Simulation summary

Calculations on AuCa5 [Pnma] with r²SCAN yield a Ca–Au nearest-neighbor distance of 2.96 angstrom.

Calculations on F6FrIr [C2/m] with r²SCAN yield an Ir–F nearest-neighbor distance of 1.88 angstrom and a Fr–F nearest-neighbor distance of 3.28 angstrom.

Calculations on Cs3LaO9Te2 [P63/mmc] with r²SCAN yield a Te–O nearest-neighbor distance of 1.89 angstrom, a La–O nearest-neighbor distance of 2.43 angstrom and a Cs–O nearest-neighbor distance of 3.10 angstrom.

Calculations on K3CmAs2S8 [C2/c] with r²SCAN+rVV10 yield an As–S nearest-neighbor distance of 2.13 angstrom, a Cm–S nearest-neighbor distance of 2.82 angstrom and a K–S nearest-neighbor distance of 3.12 angstrom.

Calculations on InSc2Sn2 [P4/mbm] with r²SCAN yield a closest Sn–Sn contact distance of 2.85 angstrom, a Sc–Sn nearest-neighbor distance of 2.95 angstrom and an In–Sn nearest-neighbor distance of 2.96 angstrom.

Calculations on K2PbUCl8 [P2/m] with r²SCAN+U yield a U–Cl nearest-neighbor distance of 2.64 angstrom, a Pb–Cl nearest-neighbor distance of 2.76 angstrom and a K–Cl nearest-neighbor distance of 3.00 angstrom.

Calculations on LaAuGa [Pnma] with r²SCAN yield an Au–Ga nearest-neighbor distance of 2.67 angstrom and a La–Ga nearest-neighbor distance of 3.18 angstrom.

Calculations on LiNa3Pu2Te6 [C2/m] with r²SCAN+rVV10 yield a Pu–Te nearest-neighbor distance of 3.04 angstrom, a Li–Te nearest-neighbor distance of 3.09 angstrom and a Na–Te nearest-neighbor distance of 3.19 angstrom.

With r²SCAN, we obtain for Li2NpS6Y2 [C2/m] a Np–S nearest-neighbor distance of 2.67 angstrom, an Y–S nearest-neighbor distance of 2.71 angstrom and a Li–S nearest-neighbor distance of 2.72 angstrom.

With r²SCAN, we obtain for Sr2In3Ga [Cm] an In–Ga nearest-neighbor distance of 2.80 angstrom and a Sr–In nearest-neighbor distance of 3.39 angstrom.

With r²SCAN, we obtain for CoGaTi [P-62m] a Co–Ga nearest-neighbor distance of 2.43 angstrom and a Ti–Co nearest-neighbor distance of 2.59 angstrom.

Calculations on MnPd7As2 [I4/mmm] with r²SCAN yield a Pd–As nearest-neighbor distance of 2.47 angstrom, a Mn–Pd nearest-neighbor distance of 2.79 angstrom and a closest Pd–Pd contact distance of 2.79 angstrom.

Calculations on F7KMg2Rb2 [I4/mmm] with r²SCAN yield a Mg–F nearest-neighbor distance of 1.99 angstrom, a K–F nearest-neighbor distance of 2.81 angstrom and a Rb–F nearest-neighbor distance of 2.84 angstrom.

Calculations on IO6SrY [P-31c] with r²SCAN yield an I–O nearest-neighbor distance of 1.88 angstrom, an Y–O nearest-neighbor distance of 2.27 angstrom and a Sr–O nearest-neighbor distance of 2.55 angstrom.

Calculations on AlB4Nb5Ru10 [P4/m] with r²SCAN yield a Ru–B nearest-neighbor distance of 2.14 angstrom, a Ru–Al nearest-neighbor distance of 2.58 angstrom, a Nb–Ru nearest-neighbor distance of 2.62 angstrom and a Nb–B nearest-neighbor distance of 2.64 angstrom.

Calculations on Cl6Cs2NaNp [I4/m] with r²SCAN+rVV10 yield a Na–Cl nearest-neighbor distance of 2.71 angstrom, a Np–Cl nearest-neighbor distance of 2.72 angstrom and a Cs–Cl nearest-neighbor distance of 3.60 angstrom.